DFT results

- magnesium metasilicate ilmenite: HSE06 hybrid DFT calculated direct band gap 8.246 eV [measured: MgSiO3 (enstatite, Pbca): band gap 8.8 eV (300 K, normal-incidence specular reflectance)]
- InAlN2 in P3m1, -0.5% equibiaxial strain in (11-20): evGW0@r²SCAN calculated direct band gap 2.195 eV [measured: Al0.5In0.5N (alloy, wurtzite, P63mc): optical gap 2.56 eV (film, sputtered on sapphire, degenerate n-type 10^20-10^21 cm-3, Burstein-Moss shifted)]